First-principles data

## W2SSe3 in P-6m2, I_Se (site 3 of 3), 1/18 substitution
PBE+D3(BJ) results
remark: doubtful
net spin magnetic moment per cell: 0.190 μ_B
maximum spin magnetic moment on a single atom: 0.030 μ_B

## ZrSnGeSi3N8 in Pm
GGA-PBE results
volume: 13 Å³/atom

## CrSBr (chromium sulfide bromide) in Pmmn, nanosheet, layer count 1
rev-vdW-DF2 results
valence band maximum below the vacuum level: 6.0 eV

## TaNbCN in P3m1
GGA-PBEsol results
lattice constant a: 3.101 Å
lattice parameter c: 10.53 Å

## quartz (silica) in P3121, (0001)-oriented surface, 5.5 Å thick layer
SevenNet-l3i5 (machine-learned potential) results
surface energy σ: 2.2 J/m²
experiment: SiO2 (quartz, P3121): mean surface energy 0.78 J/m² (powder)

## GeSi4C in Imm2, (010) surface, 5.4 Å film
LDA results
surface energy σ: 1.5 J/m²

## NiWO4 (nickel tungstate) in P2/c, (001)-oriented surface, 9.8 Å thick layer
HSEsol results
remark: not the ground state
electron affinity χ: 4.8 eV

## Sr2ZnWO6 (strontium zinc tungstate) in P21/c
HSE06@PBE results
computed lowest direct band-gap energy E_dir: 5.091 eV

## TiRuO4 (010) in Cmmm, 13.3 Å thick layer
HSE06 results
remark: doubtful: this k-mesh is coarse for a metal
work function Φ: 6.3 eV

## cubic Y2O3 in Ia-3, neutral Y vacancy (site 2 of 2), 40-atom cell, O-rich
r2SCAN+D3(BJ) results
ΔE_f: 5.4 eV

## Cd2SSe in P3m1
rVV10 results
computed lowest direct band-gap energy E_dir: 0.534 eV

## Li2MgAg4Zn in R-3m, (10-10) surface, 6.6 Å film
GGA-PBE results
surface energy σ: 0.8 J/m²